{"formula": "Ca2MgWO6", "sg": "P21/c", "case": "(001) surface, ending in Ca2O2 over 2 O, from the bulk band edges", "xc": "DFT-r2SCAN", "VBM depth below vacuum [eV]": 5.37}
{"formula": "(20-1) monoclinic Cu2CdSnSeS3 surface", "sg": "Cm", "case": "top layer CdSnS2, then Cu2SeS", "xc": "DFT-r2SCAN", "E_vac − EF [eV]": 5.13}
{"formula": "monoclinic YScO2(O2)", "sg": "Cm", "case": "N substituting for O (NO), 2a site (0.78, 0, 0.66), in equilibrium with the host's decomposition products", "xc": "r²SCAN with HSE06 band edges", "E_form (EF at midgap) [eV]": 4.13}
{"formula": "low cristobalite (SiO2)", "xc": "DFT-r2SCAN", "energy above the hull (EAH) [meV per atom]": 7, "cohesive energy Ec [eV per atom]": 6.46, "theoretical density [g cm⁻³]": 2.32, "experimental value": "cohesive energy 6.377 eV per atom (α-cristobalite, 0 K), density 2.26 g/cm³ (cristobalite, X-ray density, phase in fly ash sintered at 1200 C, X-ray diffraction)"}
{"formula": "(001) monoclinic KInP2O7 surface", "sg": "P21/c", "case": "top layer half a plane of O, then O, from the bulk band edges", "xc": "DFT-r2SCAN", "EA [eV]": 2.88}
{"formula": "triclinic La2W2O9", "sg": "P-1", "case": "C substituting for O (CO), atomic position 2i: 0.49, 0.15, 0.72", "xc": "r²SCAN with HSE06 band edges", "remark": "further charges may be stable", "(+4/+2) transition level above the valence band [eV]": 2.75, "(+4/+2) transition level below the conduction band [eV]": 1.74, "(+2/0) transition level above the valence band [eV]": 3.02, "(+2/0) transition level below the conduction band [eV]": 1.47, "(0/-2) transition level above the valence band [eV]": 3.30, "(0/-2) transition level below the conduction band [eV]": 1.19}
{"formula": "cubic C", "sg": "Fd-3m", "case": "substitutional Pd (PdC)", "xc": "DD-RSH-CAM", "(+2/+1) double donor level above the valence band [eV]": 1.23, "(+2/+1) double donor level below the conduction band [eV]": 4.35, "(+1/0) donor level above the valence band [eV]": 2.52, "(+1/0) donor level below the conduction band [eV]": 3.06, "(0/-1) acceptor level above the valence band [eV]": 3.85, "(0/-1) acceptor level below the conduction band [eV]": 1.72}
{"formula": "monoclinic RbLiPbSe2", "sg": "C2/m", "xc": "r²SCAN+rVV10", "computed band gap of the monolayer [eV]": 2.20, "computed minimum vertical band gap of the free-standing layer [eV]": 2.21, "computed Eg (monolayer, with SOC) [eV]": 2.01}
{"formula": "(112) beta-CrPO4 surface", "case": "top layer O, then O, from the bulk band edges", "xc": "r²SCAN+U", "VBM depth below vacuum [eV]": 7.57}
{"formula": "Cd2GeSiAs4", "sg": "I-4", "case": "interstitial H, in the growth that favours it most", "xc": "r²SCAN+rVV10 with HSE06 band edges", "E_form (EF at midgap) [eV]": 1.53}
{"formula": "bixbyite Y2O3", "case": "Na_i diffusion, charge state +1", "xc": "DFT-HSE06", "migration barrier for 3D diffusion [eV]": 1.08}
{"formula": "(11-21) hexagonal TiCoGe surface", "sg": "P-62m", "case": "top layer 2 Ge, then 2 Ti and, on the other side, top layer CoGe, then Ti", "xc": "DFT-r2SCAN", "mean surface excess energy per unit area [J m⁻²]": 1.83, "isotropic part of the mean tensile surface stress [N/m]": 1.7}
{"formula": "wurtzite GaN", "sg": "P63mc", "case": "As–Li complex (As_N–Li_i)", "xc": "DFT-HSE06", "remark": "shallow levels aren't counted", "highest stable q [e]": 2, "lowest stable charge state [e]": 1}
{"formula": "(100) cubic Na3AlH6 surface", "case": "top layer H, then 2 Na, from the bulk band edges", "xc": "DFT-HSE06", "EA [eV]": 1.52}
{"formula": "trigonal BaBiSbO6", "sg": "P-31c", "case": "O monovacancy (VO)", "xc": "r²SCAN with HSE06 band edges", "remark": "further charges may be stable", "number of unpaired electrons per defect of charge +2": 0.00, "number of unpaired electrons per defect of charge +1": 1, "number of unpaired electrons per defect of charge 0": 0.00}
{"formula": "rhombohedral TlBiTe2", "sg": "R-3m", "case": "N substituting for Te (NTe), defect formation energy minimized over growth conditions", "xc": "r²SCAN+rVV10 with HSE06 band edges", "formation energy at the VBM for charge state 0 [eV]": 3.25, "formation energy at the VBM for charge state -1 [eV]": 3.25}
{"formula": "YAg2Si2", "sg": "I4/mmm", "case": "(112) surface, ending in Si over YAg2", "xc": "DFT-r2SCAN", "surface energy γ [J m⁻²]": 1.15}
{"formula": "(100) orthorhombic Th2FeB10 surface", "sg": "Pbam", "case": "top layer half a plane of B, then B and ThB2 and, on the other side, top layer half a plane of B, then B and Fe", "xc": "DFT-r2SCAN", "mean surface excess energy per unit area [J m⁻²]": 2.75, "isotropic part of the mean tensile surface stress [N/m]": 1.7}
{"formula": "(100) tetragonal La5Ag4Zn surface", "sg": "P4/mmm", "case": "top layer 5 La, then Ag4Zn and, on the other side, top layer Ag4Zn, then 5 La", "xc": "DFT-r2SCAN", "mean surface excess energy per unit area [J m⁻²]": 1.05, "isotropic part of the mean tensile surface stress [N/m]": 0.6}
{"formula": "triclinic Rb2In2(Te4O10)(TeO3)2", "sg": "P-1", "case": "Sb substituting for Te (SbTe), atomic position 2i: 0.22, 0.51, 0.92", "xc": "DFT-HSE06", "(+1/-1) transition level above the valence band [eV]": 1.63, "(+1/-1) transition level below the conduction band [eV]": 2.67}
{"formula": "2H-AlN", "case": "C–Zn complex (CN–ZnAl)", "xc": "DFT-HSE06", "(0/-1) acceptor level above the valence band [eV]": 1.47, "(0/-1) acceptor level below the conduction band [eV]": 4.13, "(-1/-2) double acceptor level above the valence band [eV]": 2.94, "(-1/-2) double acceptor level below the conduction band [eV]": 2.66}
{"formula": "(201) monoclinic C6H8CdI2N4 surface", "sg": "C2/c", "case": "top layer H, then H (out of NH), C, C, half a plane of I, C, N (out of NH), H and N", "xc": "r²SCAN+rVV10", "filled surface-state level above Ev [eV]": 0.19, "half the trace of the surface stress tensor (tensile positive) [N/m]": 0.0}
{"formula": "orthorhombic V3GeC", "sg": "Cmcm", "case": "dilute Si solute", "xc": "DFT-r2SCAN", "remark": "it replaces Ge; with a chemical potential of -0.7 eV for the replaced atom", "E_sol relative to the pure solute element [eV]": -1.14}
{"formula": "TaNb5Sb2", "sg": "P-4m2", "case": "(101) surface, ending in 2 Sb over TaNb and, on the other side, ending in 2 Nb over 2 Nb and TaNb", "xc": "DFT-r2SCAN", "mean surface excess energy per unit area [J m⁻²]": 2.07, "isotropic part of the mean tensile surface stress [N/m]": 3.0}